crystal & case & theory & remark & electronic energy of the S = 3/2 state relative to the S = 1/2 state [eV] \\
\hline
gaseous CrCp(CO)(NO)⁺ & doublet, cation of: carbonyl(cyclopentadienyl)(nitrosyl)chromium & ωB97M-V//ωB97X-D3(BJ) & the quartet is spin-contaminated, so the true gap may differ much; a ground state's spin is unsure; spin-contaminated & 0.01 \\
gaseous Fe(CO)3(PF3)⁺ & doublet, cation of: tricarbonyl(trifluorophosphine)iron & r2SCAN-D4//ωB97X-D3(BJ) & a ground state's spin is unsure & 0.52 \\
gaseous CoCp(chd)⁻ & doublet, anion of: (1,3-cyclohexadiene)(cyclopentadienyl)cobalt & ωB97M-V//ωB97X-D3(BJ) & spin-contaminated & 0.23 \\